DFT results

compound & system & functional & remark & result \\
\hline
alpha-cristobalite SiO$_2$ (101) surface carrying 4.9 × 10¹⁴ single silanols/cm² & band of the bend of OH bonded to Si (the lower in wavenumber of 2 such; 3 modes per cell) at the reacting site after the step O-H* + SiPh(OMe)3 → O-SiPh(OMe)2* + MeOH, 1.6 nm² per periodic cell & PBEsol & not checked against measurements; the product may have lower forms; rough, from few k-points & infrared intensity (per cell, summed over both in-plane directions) 100 km/mol \\
clean Si(111)-2×2 with adatoms & band of the Si-Si stretch of SiH3 bonded to Si (mixed with the Si-Si stretch of SiH2 bonded to two Si; motion of the slab's own bonds; one mode per cell) at the reacting site after the step Si2H6(g) → Si2H5* + H* (at an adatom and the nearest rest atom (bare Si and bare Si)), 1.5 nm² cell & rev-vdW-DF2 & not checked against measurements; the product may have lower forms & infrared intensity (per cell, field normal to the surface) 0.6 km/mol \\
(10$\bar{1}$0)-oriented β-Si$_3$N$_4$ with 4.5 NH$_2$ and 4.5 NH surface species per nm² & band of the rock of NH2 bonded to Si (6 modes per cell), 1.3 nm² per periodic cell & PBEsol & not checked against measurements & infrared intensity (per cell, field normal to the surface) 0.3 km/mol \\